CuAg9 (P4/mmm) was studied in r²SCAN, where its magnetic moment per atom equals 0.00 μB per atom.
ZrPd3In2 (P-3m1) was studied in r2SCAN+rVV10, where its magnetic moment per atom equals 0.00 μB per atom.
Sc8Ni2Ru (C2/m) was studied in r²SCAN, where its magnetic moment per atom equals 0.00 μB per atom.
CaPd2Ag (I4/mmm) was studied in r²SCAN, where its magnetic moment per atom equals 0.00 μB per atom.
Within r²SCAN, Sc2Mg2Hf (P6_3/mmc) is found to have a magnetic moment per atom of 0.00 μB per atom.
Within r²SCAN, CsNdZnTe3 (Cmcm) (remark: 4f moments left out) is found to have a magnetic moment per atom of 0.00 μB per atom.
Sr12CaAu7 (R-3) was studied in r²SCAN, where its magnetic moment per atom equals 0.00 μB per atom.
Within r2SCAN+rVV10, Pr2LuBi3 (P-3m1) (remark: 4f moments left out) is found to have a magnetic moment per atom of 0.00 μB per atom.
Cu4TiS4 (I-42m) was studied in HSE06, where its magnetic moment per atom equals 0.00 μB per atom.
Mn2SiS4 (Pnma) was studied in PBEsol, where its magnetic moment per atom equals 0.00 μB per atom.
In31PSe32S16 (Cm) was studied in HSEsol, where its magnetic moment per atom equals 0.00 μB per atom.
Within r²SCAN, LaAu4Zn6 (P-6m2) is found to have a magnetic moment per atom of 0.00 μB per atom.
Zn24TaV15O64 (Cm) was studied in r²SCAN, where its magnetic moment per atom equals 0.00 μB per atom.
Ni5Be3 (P4/mmm) was studied in r²SCAN (remark: the magnetic order is undecided), where its magnetic moment per atom equals 0.00 μB per atom.
Cu5Au6 (Immm) was studied in LDA, where its magnetic moment per atom equals 0.00 μB per atom.
Ca15Bi32GeO64 (C2/m) was studied in r2SCAN+rVV10, where its magnetic moment per atom equals 0.00 μB per atom.
perovskite SrHfS3 was studied in r²SCAN, where its magnetic moment per atom equals 0.00 μB per atom.
Within r²SCAN, Ba4Sc3O10 (I4/mmm) (remark: the magnetic order is undecided) is found to have a magnetic moment per atom of 0.18 μB per atom.
Within r2SCAN+U, YTi2O5 (Pmn2_1) is found to have a magnetic moment per atom of 0.00 μB per atom.
Sr2HoBiO6 (P2_1/c) was studied in PBEsol (remark: 4f moments left out), where its magnetic moment per atom equals 0.00 μB per atom.
KMg4(PO4)3 (Pnnm) was studied in r²SCAN, where its magnetic moment per atom equals 0.00 μB per atom.
Sr4UN4 (C2/m) was studied in r2SCAN+rVV10, where its magnetic moment per atom equals 0.00 μB per atom.
Zn2WO4 (C2/c) was studied in r2SCAN+U, where its magnetic moment per atom equals 0.00 μB per atom.
Within PBEsol, CaRh4Ge6 (I-42m) is found to have a magnetic moment per atom of 0.00 μB per atom.
Within r²SCAN, CeNi (Cmcm) is found to have a magnetic moment per atom of 0.45 μB per atom.
Within r²SCAN, WRh2Zn (P4/mmm) is found to have a magnetic moment per atom of 0.00 μB per atom.
CaCd3O4 (Cmmm) was studied in r2SCAN+rVV10, where its magnetic moment per atom equals 0.00 μB per atom.
In8Se12S3 (C2/c) was studied in r2SCAN+rVV10, where its magnetic moment per atom equals 0.00 μB per atom.
La2Rh2Cd (P4/mbm) was studied in LDA, where its magnetic moment per atom equals 0.00 μB per atom.
Within PBEsol, RbK3Li12Si4O16 (I4/m) is found to have a magnetic moment per atom of 0.00 μB per atom.
Within r²SCAN, LiMg2Zn (Fm-3m) is found to have a magnetic moment per atom of 0.00 μB per atom.
Zn2SnSiAs4 (I-4) was studied in r2SCAN+rVV10, where its magnetic moment per atom equals 0.00 μB per atom.